[HISS+SOC] monoclinic Al2Ga3PAs4 (Cm, #8), (010) facet, 4.0 Å thick film: electron affinity = 3.5 eV
[SG4] rhombohedral Cd4MgTe5 (R3m, #160), (11-20) facet, 4.6 Å thick film: electron affinity = 3.2 eV
[r²SCAN] barium fluorotitanate, (11-20)-oriented film, approximately 7 Å thick, with Br on the outermost F sites: electron affinity = 5.3 eV
[LDA] tetragonal zirconium titanate (P-421m, #113), (100) facet, 9.4 Å thick film: electron affinity = 4.8 eV
[GGA-PBEsol] ZnCd4S5, (010)-oriented film, ≈10-Å-thick layer, film plane {110} in the underlying cubic frame, outermost S exchanged for O: electron affinity = 4.6 eV
[HSE] monoclinic Pb4AsI5 (C2/m, #12), (010) facet, 8.9 Å thick film: electron affinity = 3.6 eV
[optB88-vdW] monoclinic Pt2HfSe3Te3 (Cm, #8), free-standing 2D crystal, thickness of 2 layers (remark: doubtful): electron affinity = 4.7 eV
[HSE] orthorhombic HgCd2Se2Te (Imm2, #44), (010) facet, 11.1 Å thick film: electron affinity = 4.3 eV
[HSE] La2ZnPtO6 (R-3), (11-20) surface, 8.5 Å film: electron affinity = 4.2 eV
[LDA] hafnium(IV) selenide, Te substitutional on Se in a sheet, 1 in every 32 substituted: electron affinity = 5.2 eV
[HSE06+D3] monoclinic VTeI (P21/m, #11), free-standing 2D crystal, 1L: electron affinity = 4.6 eV
[HSE12s] cubic RhAgRb2Cl6 (Fm-3m, #225), (110) facet, 10.5 Å thick film: electron affinity = 5.2 eV
[r2SCAN+D3(BJ)] Ga2TeSe, neutral Te vacancy defect in a sheet, supercell size: 32 atoms: electron affinity = 4.2 eV
[HSE] orthorhombic La2STe2 (Cmc21, #36), (100) facet, 9.0 Å thick film: electron affinity = 3.0 eV
[LDA] monoclinic CaLi2I4 (C2/m, #12), (110) facet, 17.3 Å thick film: electron affinity = 3.0 eV
[LDA] orthorhombic ZnLiCl3 (Cmc21, #36), free-standing 2D crystal, thickness of 2 layers: electron affinity = 3.7 eV
[SOGGA] orthorhombic CsO2Cl (Cmcm, #63), (100) facet, 16.2 Å thick film: electron affinity = 2.2 eV
[LDA] K2Sn3Te5 (C2/m), (100) surface, 20.4 Å film: electron affinity = 3.8 eV
[GGA-PBEsol] hexagonal cadmium monoxide (P63/mmc, #194), (0001) facet, 7.1 Å thick film: electron affinity = 4.9 eV
[LDA] LiSrP (P-6m2), (11-20) surface, 8.5 Å film: electron affinity = 2.7 eV
[BLYP] monoclinic YSbS3 (P21/m, #11), (010) facet, 12.2 Å thick film: electron affinity = 3.2 eV
[r²SCAN] PtHf2S3Se3, Bi substitutional on Se (site 1 of 3) in a sheet, 1 in every 9 substituted (remark: doubtful): electron affinity = 4.9 eV
[HSE] cubic FeRbCs2F6 (Fm-3m, #225), (110) facet, 13.0 Å thick film: electron affinity = 2.3 eV
[GGA-PBEsol] MgCd4S3Se2 (R3m), (11-20) surface, 8.3 Å film: electron affinity = 4.2 eV
[HSE] TlNiO3 (Pnma), (001) surface, 5.2 Å film: electron affinity = 5.6 eV
[GGA-PBEsol] Pt3TeS4Se, free-standing 2D crystal (remark: doubtful): electron affinity = 4.0 eV
[TASK] AlBN2 (P-4m2), (100) surface, 4.2 Å film: electron affinity = 3.0 eV
[r²SCAN] orthorhombic chromium(III) oxide chloride (Pmmn, #59), free-standing 2D crystal, 1L: electron affinity = 4.9 eV
[HSE12] monoclinic AuSrSbTe3 (P21/m, #11), (010) facet, 6.6 Å thick film: electron affinity = 3.5 eV
[r2SCAN+D3(BJ)] monoclinic PtZrSSe3 (Pm, #6), free-standing 2D crystal, 1L (remark: doubtful): electron affinity = 4.8 eV
[HSE] monoclinic KAs2 (C2/m, #12), (110) facet, 13.7 Å thick film: electron affinity = 3.1 eV
[rMS-RPBEl] tetragonal MgLiBN2 (I-4m2, #119), (100) facet, 11.3 Å thick film: electron affinity = 1.7 eV